DFT results

According to DFT (PBEsol), Fe4GeSi3 in R3, No. 146 (under biaxial strain of +3% in the (0001) plane) (remark: doubtful: the gap is so narrow that the bands may be crossed or inverted) has a calculated energy gap of 0.07 eV.
At the SevenNet-l3i5 (machine-learned potential) level, RuOS in Pmn21, No. 31 (under biaxial strain of -1.6% in the (001) plane) (remark: doubtful: it relaxed to a cell whose proportions differ from the given one's by over 8%) shows a ΔE vs. the undeformed cell of 2.659 meV/atom and a ⟨σ∥⟩ (tension positive) of -1.914 GPa.
At the PBE+D3(BJ) level, In3GaTe2Se2 in P3m1 shows a volume of 30.9 Å³/atom.
At the HSE06 hybrid DFT level, double perovskite Sr2AlTaO6 shows a calculated smallest direct gap of 5.085 eV.
According to DFT (PBE), Ga2ScN3 in P63mc, No. 186 has a Debye temperature ΘD from the average sound velocity of 531.9 K.
According to DFT (PBEsol), HfGeO4 in P-421m, No. 113 (remark: doubtful) has a lattice constant c of 6.156 Å and a mean bond length between the Hf site and its 6 nearest neighbours of 2.074 Å.
At the DFT-LDA level, TaWO4 in Cmmm (remark: doubtful: it includes the strain energy of another functional's geometry) shows a formation energy of -2.60 eV/atom.
At the DFT-LDA level, Pb3SSe2 in I4/mmm, No. 139 (remark: doubtful: it includes the strain energy of another functional's geometry) shows a formation energy of -0.54 eV/atom.
At the DFT (PBEsol) level, Ni6GeSi5 in Pmm2, No. 25 (biaxially strained by -3.6% in the (001) plane, cell otherwise fixed) (remark: doubtful) shows a ΔE vs. the undeformed cell of 41.13 meV/atom.
According to PET-OMat-S (machine-learned potential), O3-NaScO2 in R-3m, No. 166 (under biaxial strain of +1.5% in the (0001) plane) has a ΔE vs. the undeformed cell of 5.082 meV/atom and a ⟨σ∥⟩ (tension positive) of 4.405 GPa.
At the DFT (PBE) level, PtPd2NiSi4 in Pm (-1.5% biaxial strain in the (001) plane) shows a volume of 14.3 Å³/atom.
At the DFT (PBE) level, K2TaNbO6 in P4mm, No. 99 (under biaxial strain of +0.8% in the (001) plane) shows a ΔE vs. the undeformed cell of 1.765 meV/atom and a ⟨σ∥⟩ (tension positive) of 2.841 GPa.